First-principles data

## short-circuit capacitor model of (001) ZrO2 in the monoclinic P21/c structure, contacted on both sides by RuO2(100) with O termination, 8 cation planes thick, clamped to the polar phase's lattice, twofold axis a along the polar phase's long axis, rutile RuO2 strained to fit the film, abrupt single-domain model, planes counted from an interface, mean of both sides
r2SCAN+rVV10 results
remark: not checked against measurements; an electrode reconstructed
DOS(E_F) of cation plane 1: 0.030 per eV per cation
DOS(E_F) of cation plane 2: 0.0014 per eV per cation
DOS(E_F) of cation plane 3: 0.00013 per eV per cation
DOS(E_F) of cation plane 4: 9.2e-06 per eV per cation